Simulation summary

## amorphous In-Ga-Zn-O (In:Ga:Zn = 1:4:1), O atom (bonded to 3 Ga and 1 Zn; 2.82 Å from the defect) at an O vacancy holding two H (charge 0; as two H on metals; the missing O was bonded to 1 In, 1 Ga and 1 Zn; nearest metals Zn at 2.1 Å, Ga at 2.2 Å, In at 2.6 Å, Ga at 2.8 Å and Zn at 3.1 Å)
LAK on r²SCAN geometries results
remark: such values missed their lab check; a learned potential made the glass
¹⁷O quadrupolar coupling constant C_Q: 2.11 MHz

## antipolar Pbca phase of HfO2 with Be substituted on 3.12% of the cation sites and 1.56% of the O sites vacant for charge compensation, clamped to the polar phase's (001) plane at -2% biaxial strain, in its own lowest orientation, one quasi-random Hf31BeO63 cell
r²SCAN+rVV10 results
average volume per cation: 32.96 Å3
σin-plane, mean (+ tensile, − compressive): 1.2 GPa

## bare β-Ga2O3(010), C atom (bonded to 3 H and C; C-C 1.52 Å) of intact adsorbed acetylacetone (enol), coverage 0.73 per nm²
r²SCAN ΔSCF on r²SCAN+rVV10 geometries results
remark: not checked against measurements; the surface is metastable, as it has a lower form; at best metastable, as a reacted form is lower; a bond of the surface opens
ΔBE(C 1s) vs. C bonded to 3 H and C in Hacac(g) (heavy neighbor at 1.49 Å): -1.26 eV
initial-state part of the C 1s shift (relative to C bonded to 3 H and C in gaseous Hacac, 1.49 Å from its heavy neighbour): -0.06 eV
final-state (screening) part of the C 1s shift (relative to C bonded to 3 H and C in gaseous Hacac, 1.49 Å from its heavy neighbour): -1.20 eV

## InP (indium(III) phosphide) [F-43m], V_In at the In core of the full 60° dislocation, Burgers vector 1/2⟨110⟩, line along ⟨110⟩, glide plane (111), core structure: glide set, with a 5/7 ring and a single period, one defect per 16.7 Å of line
r2SCAN meta-GGA results
remark: this method missed its lab check in Si; includes the potential of a charged line, which depends on the cell; a neighbour fills the vacancy at the core or in the bulk
dislocation binding energy with the Fermi level at the middle of the band gap, positive if attractive, defect charge +1 in the bulk and -1 at the dislocation core: 2.13 eV
defect–dislocation interaction energy at defect charge q = +1, with attraction counted as positive: 1.77 eV